First-principles data

| formula | space group | case | theory | electron affinity χ [eV] |
|---|---|---|---|---|
| InGaAlAs3 (010) surface | Imm2, no. 44 | 8.2 Å film | HSE06@PBE | 3.75 |